Simulation summary

amorphous Ga-Zn-O with Ga:Zn = 5:1, O atom (bonded to 3 Ga; 3.53 Å from the defect) at interstitial H (charge +1; as a hydroxyl; nearest metals Ga at 2.4 Å, Ga at 2.5 Å, Ga at 2.7 Å, Ga at 3.1 Å and Ga at 3.4 Å); LAK on r2SCAN geometries (remark: such values missed their lab check; a learned potential made the glass; includes a lasting rearrangement of the glass); ¹⁷O C_Q: 6.21 MHz
solid Sc(C12H24N3)3 (C12H24N3 has SMILES CC(C)N=C([N-]C(C)C)N1CCCCC1), molecular crystal, space group P-1, 2 formula units per primitive cell, hypothetical packing copied from the Ce analogue; PBE0-D4//rev-vdW-DF2 (remark: the same calculation in rev-vdW-DF2 missed its lab check on differences between like compounds); static sublimation energy without vibrational contributions: 141.4 kJ mol⁻¹; sublimation enthalpy at 298 K, estimated as the static lattice energy magnitude minus 2RT: 136.4 kJ mol⁻¹; van der Waals (D4) contribution to the static-lattice sublimation energy: 179.9 kJ mol⁻¹
Zr in place of one Ir atom 3.5 Å below the Si-terminated IrSi(011) surface, axes b < a < c; r2SCAN+rVV10 on rescaled rev-vdW-DF2 geometries (remark: the same calculation in rev-vdW-DF2 missed its lab check on pure metals; a whole plane shifted sideways, so it may depend on the slab's size); substitution energy of Zr for Ir relative to bulk Zr and bulk Ir: 0.17 eV
TS of the protolysis AlH(CH3)2(g) + H2(g) → AlH2(CH3)(g) + CH4(g), singlet reaction channel; ωB97X-D3(BJ); imaginary-mode wavenumber (magnitude): 1399 1/cm; r_Al–H (extra reactant–reactant bond): 1.66 Å; MBO of the extra Al–H bond between the two reactants: 0.30; Hirshfeld group charge Q of the atoms originating from the first reactant: 0.02 e
the gas-phase protolysis Ga(CH3O)F2 + CH3OH → Ga(CH3O)2F + HF; ωB97X-D3(BJ); ΔSr(T = 298 K, P = 1 bar): -24.1 J/(mol K); ΔZPVE from reactants to products: -6.2 kJ mol⁻¹
interstitial In near the interface of amorphous SiO2 on amorphous InGaZnO4 (model 2), 3.7 Å into the amorphous SiO2 from interface 2, bonded to 4 O at charge +3, bonded to 1 O at charge +1; HSE06 (remark: one site in one model); total spin magnetic moment (q = +2): 1 Bohr magnetons; shortest interatomic distance from the In atom to a bonded neighbour, O, charge state +2: 2.151 Å; partial charge of the indium atom from intrinsic atomic orbitals, charge state +2: 0.96 e; max. Hirshfeld spin per atom (In, q = +2): 0.64 Bohr magnetons
Al-site vacancy defect within a 180° ferroelectric domain wall lying in the (21-30) plane of wurtzite AlN, IDB*-type boundary kinked every 2½ cells, advancing by displacement of its kinks, defect in the -3 charge state, 123 Å² of wall per defect; r2SCAN+rVV10 (remark: not checked against measurements; the wall is held partway through a step, so it depends on the defects' spacing; uncorrected for its images' field, which can attract the wall); defect binding energy at the domain wall, where positive values favor binding: 0.761 eV
H-passivated Si(111) surface with one H per top-layer Si, ordered monolayer of the alkene C8H3F5 (Si-H* + R-CH=CH2 → Si-CH2CH2R*, R = pentafluorophenyl), grafting density 3.91 molecules/nm², 2 per simulation cell; r2SCAN+rVV10 on rev-vdW-DF2 geometries (remark: not checked against measurements); ΔE_rxn per molecule (vs uncoated surface + gas, negative if favourable): -1.96 eV
thermal ALD, film: NiAl, starting surface: NiAl(100), Al-terminated, pulse sequence: NiCl2, Al(CH3)2Cl, H2, doses: 10 Pa for 2 s then 100 Pa for 10 s then 100 Pa for 10 s, with 5 s purges; a mean-field microkinetic model on optB88-vdW//rev-vdW-DF2 (worse than guessing on published processes) (remark: this model missed its lab check; growth may be false or begin too cold, as the functionals may put it too far downhill; growth from the precursor alone may be false; saturation is unsure, as dense layers rebuild the surface; unlimited, CVD-like growth from an endless supply of gas, with solid C favoured; the amount may depend on the film's assumed reach); net number of Al atoms deposited per unit area per cycle at 400 °C: 8.7 atoms/nm²; net number of Ni atoms deposited per unit area per cycle at 400 °C: 6.0 atoms/nm²
TaSi2 [P6_222], free-standing wire, 1 nm across and running along [0001],, 36 atoms per unit cell, composition Ta12Si24, T = 300 K, transport along the wire axis; r2SCAN (remark: not checked against measurements; partly reconstructed from the ideal cut); conductance in the ballistic limit: 1.89 G₀; G_ballistic/A: 0.185 ×10¹⁵ S/m²; specific ballistic conductance (G/A) divided by its bulk value: 0.553; ratio of electrical conductivity to that of the bulk for a common constant relaxation time: 0.194
ZrSi2 [Cmcm], vacancy-assisted K migration, on Si's site, paired with a Si vacancy, axes c < a < b, rich limits from the pure elements or spontaneous vacancy formation, competing phases ignored; PBEsol on r2SCAN geometries (remark: the same calculation in r2SCAN missed its lab check; diffusion in real samples may be far faster); activation energy of diffusion with equilibrium vacancies, Zr-rich: 0.81 eV; activation energy of diffusion with equilibrium vacancies, Si-rich: 1.95 eV
uncovered (110) face of tungsten, N atom (in C2H6N; bonded to 2 C, and to 2 W of the surface) of the adsorbed product of the step Ta(NMe2)5 → Ta(NMe2)4* + NMe2*, coverage 0.88 × 10¹⁴ cm⁻²; PBEsol ΔSCF on r2SCAN+rVV10 geometries (remark: not checked against measurements; the product may have lower forms); core-level N 1s binding-energy shift (relative to N bonded to 2 C and Ta in gaseous Ta(NMe2)5, a mean over 5 such atoms, after adding the adsorbate-free surface's work function): 0.82 eV